DFT results

HSE06 run on Hf2TaNbO8 (space group Cmm2, #35), neutral Hf vacancy (site 2 of 2), 24-atom supercell, referenced to the pure elements (remark: doubtful: it includes the strain energy of another functional's geometry) finished: energy of formation = 1.33 eV
r2SCAN run on Cd3ZnS2Se2 (space group Amm2, #38), neutral Cd vacancy (next to 4 S and 2 Se), 32-atom supercell, referenced to the pure elements (remark: doubtful: it includes the strain energy of another functional's geometry) finished: energy of formation = 3.02 eV
PBEsol run on Hf12TiAl3 (space group P4/mmm, #123), neutral Hf interstitial, 32-atom supercell, referenced to the pure elements finished: energy of formation = 3.23 eV
MS1 run on Ti2Ru3IrAl2 (space group P4/mmm, #123), neutral Ru on the Ti site, 32-atom supercell, referenced to the pure elements (remark: doubtful: it includes the strain energy of another functional's geometry) finished: energy of formation = 2.80 eV
MACE-MPA-0 (machine-learned potential) run on Mg3Cd2HgS6 (space group Cm, #8), neutral Mg vacancy (site 1 of 3), 36-atom supercell, referenced to the pure elements finished: energy of formation = 4.56 eV
r2SCAN+rVV10 run on Ti2FeRh2CuAl2 (space group P-4m2, #115), neutral Fe on the Cu site, 32-atom supercell, referenced to the pure elements (remark: doubtful: it includes the strain energy of another functional's geometry) finished: energy of formation = -0.14 eV
LDA run on CdHg6Te7 (space group Cm, #8), neutral Hg vacancy (site 6 of 6), 42-atom supercell, referenced to the pure elements (remark: doubtful: it includes the strain energy of another functional's geometry) finished: energy of formation = 1.91 eV
r2SCAN+rVV10+SOC run on NaInSeTe (space group Cc), neutral Te vacancy, 32-atom cell, from the pure elements (remark: doubtful: it includes the strain energy of another functional's geometry) finished: energy of formation = 1.79 eV
r2SCAN+rVV10+SOC run on Hg3Zn2Se2Te3 (space group Cm, #8), neutral Te vacancy (site 3 of 3), 30-atom supercell, referenced to the pure elements (remark: doubtful: it includes the strain energy of another functional's geometry) finished: energy of formation = 1.70 eV
PBEsol run on TiGeTe4, neutral Ti vacancy in a sheet, 36-atom cell, from the pure elements (remark: doubtful) finished: energy of formation = 3.36 eV
r2SCAN run on Zr4NbZn5 (space group P4/mmm, #123), neutral Zn vacancy (site 1 of 3), 40-atom supercell, referenced to the pure elements finished: energy of formation = 1.90 eV
r2SCAN run on HfMnIr2 (space group Fm-3m, #225), neutral Hf vacancy, 32-atom supercell, referenced to the pure elements finished: energy of formation = 5.10 eV
BLYP run on Y2AuZn5 (space group P21/m, #11), neutral Zn vacancy (5-fold site), 32-atom supercell, referenced to the pure elements (remark: doubtful: it includes the strain energy of another functional's geometry) finished: energy of formation = 0.87 eV
r2SCAN+D3(BJ)-ATM run on SrRh2O6 (space group P-31m), neutral O vacancy, 27-atom cell, from the pure elements finished: energy of formation = 1.95 eV
r2SCAN run on ScMnRuSi2 (space group I-4m2, #119), neutral Mn on the Sc site, 25-atom supercell, referenced to the pure elements finished: energy of formation = 2.53 eV
PET-OMat-S (machine-learned potential) run on Mn3Co2Pt2Ni5 (space group Pm, #6), neutral Mn vacancy (next to 2 Co, 9 Ni and 1 Pt), 24-atom supercell, referenced to the pure elements finished: energy of formation = 2.29 eV
rVV10 run on WMo3Se6Te2 (space group Imm2, #44), neutral W on the Te site, 24-atom supercell, referenced to the pure elements finished: energy of formation = 4.47 eV
r2SCAN+SOC run on Ti3Ir4In (space group P4/mmm, #123), neutral In vacancy, 32-atom supercell, referenced to the pure elements (remark: doubtful: it includes the strain energy of another functional's geometry) finished: energy of formation = 1.76 eV
r2SCAN run on ZrSn3S7Se (space group P3m1, #156), neutral Li interstitial, 36-atom supercell, referenced to the pure elements (remark: doubtful: it includes the strain energy of another functional's geometry) finished: energy of formation = -1.53 eV
PBEsol run on GdNi2O4 (space group I41/a, #88), neutral O interstitial, 28-atom supercell, referenced to the pure elements finished: energy of formation = 1.98 eV
HSE06+D3(BJ) run on CdSnZnO3 (space group P21/m, #11), neutral Cd on the Sn site, 24-atom supercell, referenced to the pure elements (remark: doubtful: it includes the strain energy of another functional's geometry) finished: energy of formation = 1.67 eV
PBEsol run on Mg2Zn4S3Se3 (space group Cm, #8), neutral Zn vacancy (site 4 of 4), 24-atom supercell, referenced to the pure elements finished: energy of formation = 3.57 eV
SevenNet-0 (machine-learned potential) run on NbWS4 (space group R3m), neutral W-on-Nb antisite (site 2 of 2), 36-atom cell, from the pure elements (remark: doubtful: it includes the strain energy of another functional's geometry) finished: energy of formation = 0.29 eV
LDA run on Pb8S4Se3Te (space group P-1, #2), neutral Te on the S site (site 1 of 2), 32-atom supercell, referenced to the pure elements (remark: doubtful: it includes the strain energy of another functional's geometry) finished: energy of formation = 0.54 eV